Compound  Space group  System  Method  Calculated VBM–CBM gap [eV]  lab value
B1 gallium mononitride  -  +4.5% biaxial strain in the (110) plane  HISS  1.74  unstrained GaN (2H, P63mc): band gap = 3.44 eV (direct)
K$_3$LuTa$_2$O$_8$  P$\bar{3}$m1  -  DD-r²SCANH  7.66  -